[PBEsol] orthorhombic CaCuO2 [Cmmm, #65]: V/N = 11.8 Å^3/atom
[LDA] monoclinic Ca2Ir2InSn3(010) [Cm, #8], film 6.5 angstroms in thickness (remark: doubtful: it includes the strain energy of another functional's geometry): surface energy γ = 1.43 J/m2
[HSE06+D3] SiBiTe3 [R-3], sheet, 1 layer: E_vac − E_VBM = 5.70 eV
[WC] monoclinic ordered Hf0.25Ti0.75O2 [Cm, #8], neutral missing O atom (VO) (site 1 of 8), 36-atom supercell (remark: doubtful: the moment doesn't fit the electron count, so bands are partly filled on this k-mesh): total spin moment ms of the cell = 0.690 μ_B, maximum local spin moment = 0.186 μ_B
[LDA] cubic TiV2Ru(110) [F-43m, #216], film 6.4 angstroms in thickness: average DOS within approximately ±0.2 eV of the Fermi level = 1.466 states/eV per atom
[HSE06] Ba3CaTa2O9 [P-3m1], Nb substituting for Ta, 1 in 6: length of lattice vector a = 5.900 angstrom, unit-cell edge length c = 7.297 angstrom, mean distance between the dopant and its 6 nearest neighbours = 2.007 angstrom, atomic volume change ΔΩ/Ω0 = -0.001 %
[PET-OMat-S (machine-learned potential)] KTlTe2 [I4/mcm], I substituting for Te, 1 in 16: substitution energy = -0.92 eV
[AM05] trigonal Cs2ScCoBr6 [P-3m1, #164], neutral Cs interstitial (Cs_i), vs. pure elements, 30 atoms/cell (remark: doubtful: it includes the strain energy of another functional's geometry): defect formation energy = 0.30 eV
[BEEF-vdW] monoclinic ordered WS1.5Te0.5 [C2/m, #12] (remark: doubtful: it includes the strain energy of another functional's geometry): formation energy per atom = -0.60 eV/atom
[PBEsol] monoclinic Ti3CuGa3 [C2/m, #12], neutral Ti antisite on the Ga site (TiGa) (next to 1 Cu, 3 Ga and 7 Ti), 42-atom supercell: average DOS within approximately ±0.4 eV of the Fermi level = 0.758 states/eV per atom
[r²SCAN-L] A15 Mo3Al, substitutional Pb impurity at the Al site (PbAl), site fraction 1/8: average DOS within approximately ±0.4 eV of the Fermi level = 0.481 states/eV per atom
[HSE06] monoclinic Cs2TaF2Br4(110) [C2/m, #12], film 6.1 angstroms in thickness: work function φ = 3.57 eV